Computed values

Sn-doped polar orthorhombic ZrO$_{2}$ (Pca2₁) with Sn on 6.25% of cation sites, clamped to the polar phase's (111) plane at 0% biaxial strain, in its own lowest orientation, one quasi-random Zr30Sn2O64 cell
functional: r2SCAN+rVV10
mean q$_{B}$(Sn): 2.60 e
mean q$_{B}$(Zr): 2.69 e
mean q$_{B}$(O): -1.34 e